First-principles data

monoclinic RbInP (C2/m), neutral phosphorus monovacancy (V_P), 36-site supercell | r²SCAN | average displacement of first-nearest-neighbor atoms away from the defect site: -0.175 angstrom | maximum host-atom displacement: 0.256 angstrom
CdHg3Te4 (R3m), neutral Hg vacancy (site 1 of 3), 32-atom cell | r²SCAN | average displacement of first-nearest-neighbor atoms away from the defect site: -0.234 angstrom | maximum host-atom displacement: 0.258 angstrom